HSE06 predicts that a Se-for-O substitution (Se$_\text{O}$) in alpha-quartz silica in P3$_2$21 (charge -1, spin 1/2, about C1 symmetry, nucleus: O with 2 Si at 1.59 to 1.67 Å, 1.67 Å from the atom with the most spin) (remark: this charge is never the stable one) has a principal component of A(¹⁷O) with the smallest absolute value of -15.9 MHz, an oxygen-17 hyperfine interaction tensor eigenvalue with the middle absolute value of -16.4 MHz, a ¹⁷O principal hyperfine coupling constant (largest in magnitude) of -23.5 MHz and an A$_{iso}$^core(¹⁷O) of 1.21 MHz.
HSE06 gives an Y-for-Hf substitution (Y$_\text{Hf}$) in m-hafnium oxide (charge +1, spin 1, about C1 symmetry, nucleus: O with 2 Hf at 2.04 to 2.25 Å and 1 Y at 2.27 Å, 2.81 Å from the atom with the most spin) (remark: a lower, rearranged state exists) a principal component of A(¹⁷O) with the smallest absolute value of 2.14 MHz, an oxygen-17 hyperfine interaction tensor eigenvalue with the middle absolute value of 9.79 MHz, a ¹⁷O principal hyperfine coupling constant (largest in magnitude) of -106 MHz and an A$_{iso}$^core(¹⁷O) of 34.9 MHz.
HSE06 gives interstitial O next to interstitial O in α-Al2O3 in R-3c (charge +2, spin 1, about C1 symmetry, nucleus: O with 1 O at 1.31 Å and 1 Al at 1.80 Å, part of the defect, 2.67 Å from the atom with the most spin) a principal component of A(¹⁷O) with the smallest absolute value of 16.1 MHz, an oxygen-17 hyperfine interaction tensor eigenvalue with the middle absolute value of 17.6 MHz, a ¹⁷O principal hyperfine coupling constant (largest in magnitude) of -80.5 MHz and an A$_{iso}$^core(¹⁷O) of 25.7 MHz.